- PtSn3SiO4 (space group R3m): r2SCAN+rVV10, calibrated isomer shift of ¹¹⁹Sn 2.23 mm/s
- BaMgSn (space group P4/nmm, No. 129): r2SCAN plasmonic quality −ε1/ε2 at 532 nm 0.00, reflectance at 532 nm 50 %, transmittance of daylight through a film 10 nm thick 21 %, contrast of the reflectance between polarisations at 532 nm 1 points
- YScO3 (space group R3c): r2SCAN formation energy -3.83 eV per atom
- LiLaPo2 (space group R-3m): r2SCAN+rVV10 magnetic moment 0.00 μB per atom